With r²SCAN on HSE06 geometries, we obtain for B on Si's site next to S on O's site in α-quartz SiO2 (space group P3221) (charge +2, spin 1/2, about C1 symmetry, nucleus: O with 1 B at 1.33 Å and 1 Si at 1.65 Å, 2.96 Å from the atom with the most spin) a nuclear quadrupole coupling constant of ¹⁷O of -5.94 MHz and a Voronoi spin population of the atom of 0.024 electrons. With r²SCAN on HSE06 geometries, we obtain for In on Ga's site next to Mg on Ga's site in beta-Ga2O3 (space group C2/m) (charge 0, spin 1/2, on the Ga site with 6 O at a mean 2.00 Å and the Ga site with 6 O at a mean 2.00 Å, about C1 symmetry, nucleus: O with 3 Ga at 1.85 to 1.93 Å, 2.75 Å from the atom with the most spin) a nuclear quadrupole coupling constant of ¹⁷O of 6.14 MHz and a Voronoi spin population of the atom of 0.046 electrons.